Crystal  Symmetry  Method  Remark  top zone-centre optical mode [1/cm]
AlGa3Ca  I4mm  PET-OMat-S (machine-learned potential)  without LO-TO splitting  322
Fe5Mn3  R-3m  MEAM (force field)  not the ground state; without LO-TO splitting  248